We ran rev-vdW-DF2 on the band of the Si-O stretch of OH bonded to Si (mixed with the motion of the slab's own bonds; the higher in wavenumber of 2 such; one mode per cell) at the reacting site before the step O-H* + O-HfCl3* → (O)2HfCl2* + HCl (earlier: HfCl4 binds at O-H and loses Cl as HCl) on amorphous SiO2 with 4.1 OH per nm² (1.5 nm² cell) (remark: not checked against measurements; one small patch, and a learned potential made the glass) and found that its infrared intensity (per cell, field normal to the surface) is 10 km/mol.
We ran ωB97M-V//ωB97X-D3(BJ) on the NO⁻ + Rh(CO) fragmentation channel of gas-phase Rh(CO)(NO)⁻ (remark: not checked against measurements; unsure, as CCSD(T) disagrees; the double hybrid and the other functionals disagree; spin-contaminated) and found that its dissociation energy at 0 K is 2.81 eV.